Calculated properties

## tetragonal Ag2CuTaTe4 (space group P-42m, #111)
GGA-PBEsol results
electron band mass: 0.95 m_e

## tetragonal CdGa2GeAs4 (space group I-42m, #121)
r²SCAN results
lowest Γ-point phonon frequency excluding acoustic modes (imaginary reported as negative): 62.20 cm^-1